formula & system & method & remark & C_Q(¹⁷O) [MHz] \\
\hline
a-InGaZnO$_4$ obtained at a quenching rate of 3 K ps⁻¹ & O atom (bonded to 3 In at 2.07 to 2.18 Å), defect-free, quenched sample 2 & HSE06 on r²SCAN geometries & such values missed their lab check; a learned potential made the glass & 5.56 \\